Computed values

beta-AlGaO<sub>3</sub>
functional: r2SCAN
hole eff. mass (28° from a): 2.2 m_0
hole effective mass at 28 degrees from the direction perpendicular to the ab plane: 4.0 m_0
m<sub>h</sub>* (∥ b): 6.7 m_0

ScCmO<sub>4</sub> in P4/mmm, No. 123
functional: r2SCAN
worst-axis ρ<sub>0λ</sub>: 25.2 ×10⁻¹⁶ Ω m²
spin polarization of the current: 100 %